Calculated properties

Q: What does phonons alone in PBEsol, at 300 K give for GaV$_8$C$_4$ (P6$_3$/mmc, no. 194)?
A: The mean free path of electrons at 300 K is 9.4 nm.

Task: estimate the G0W0 from r2SCAN result for Nd$_5$As$_2$O$_{10}$Cl (C2/m, no. 12) (remark: 4f levels left out).
Answer: theoretical band gap by G0W0 5.36 eV